DFT results

[PBEsol] amorphous SiO2 surface carrying 4.1 × 10¹⁴ OH/cm², band of the Si-O stretch of OH bonded to Si (the lower in wavenumber of 2 such; one mode per cell) at the reacting site before the step O-SiHCl2* + H2O → O-SiHCl(OH)* + HCl (earlier: SiHCl3 binds at O-H and loses Cl as HCl), simulation cell of 1.5 nm² (remark: not checked against measurements; one small patch, and a learned potential made the glass): infrared intensity (per cell, field normal to the surface) = 15 km/mol